C3H7MgNO7 (P212121) by r2SCAN+rVV10 shifted to the HSE06 gap → long-wavelength index of refraction 1.52, high-frequency dielectric constant 2.30, refractive index at a wavelength of 589 nm 1.53, Δn (long-wavelength limit) 0.057, birefringence at 589 nm 0.059, Abbe no. 62